Simulation summary

## Li2O2 in #14
r²SCAN results
density: 1.92 g cm⁻³
cohesive energy per atom: 3.65 eV/atom
experiment: Li2O2 (hexagonal, P63/mmc): density = 2.31 g/cm³ (298 K)

## Lu2VRe2Si4 in #14
GGA-PBE results
density: 10.35 g cm⁻³
formation energy ΔE_cp relative to the most competing phases: -27 meV per atom
cohesive energy per atom: 5.91 eV/atom
DOS at E_F: 0.59 per eV per atom

## Ac2Cu2O5 in #127
r²SCAN results
density: 9.14 g cm⁻³
formation energy ΔE_cp relative to the most competing phases: -15 meV per atom
cohesive energy per atom: 5.60 eV/atom

## CoFeVO5 in #12
r2SCAN+U results
density: 3.89 g cm⁻³
formation energy ΔE_cp relative to the most competing phases: 20 meV per atom

## Mg3Fe2H14 in #81, nonmagnetic calculation
r²SCAN results
density: 2.30 g cm⁻³
cohesive energy per atom: 2.61 eV/atom

## Ni2P2O7 in C2/m
r2SCAN+U results
density: 4.18 g cm⁻³
experiment: density = 4.1698 g/cm³ (β, single crystal, 853 K, X-ray density, high-temperature Weissenberg X-ray)

## Cs2MnVBr6 in #225
GGA-PBE results
density: 4.50 g cm⁻³
formation energy ΔE_cp relative to the most competing phases: 84 meV per atom
cohesive energy per atom: 3.09 eV/atom

## Ca(OH)2·H2O in #6
r2SCAN+rVV10 results
density: 2.25 g cm⁻³
formation energy ΔE_cp relative to the most competing phases: 25 meV per atom
cohesive energy per atom: 4.17 eV/atom

## Cs2CdCl4 in #11
GGA-PBE results
density: 3.06 g cm⁻³
formation energy ΔE_cp relative to the most competing phases: 3 meV per atom
cohesive energy per atom: 2.81 eV/atom

## LaY2ScO6 in #2
GGA-PBE results
density: 5.03 g cm⁻³
formation energy ΔE_cp relative to the most competing phases: 33 meV per atom
cohesive energy per atom: 7.06 eV/atom

## CrNiAs in #129
GGA-PBE results
density: 7.64 g cm⁻³
cohesive energy per atom: 4.14 eV/atom
DOS at E_F: 0.23 per eV per atom

## Eu2BiAs in #194
r²SCAN results
density: 7.63 g cm⁻³
formation energy ΔE_cp relative to the most competing phases: 77 meV per atom
cohesive energy per atom: 3.51 eV/atom
DOS at E_F: 1.61 per eV per atom